formula & system & theory & static dielectric tensor component ε_11 = ε_22 at constant strain (3 ∥ c) & static dielectric tensor component ε_33 at fixed strain \\
\hline
wurtzite AlN with B on 8.33% of the cation sites and Gd on 8.33% of the cation sites & stress-free, one quasi-random Al40B4Gd4N48 cell & r²SCAN & 9.50 & 10.87 \\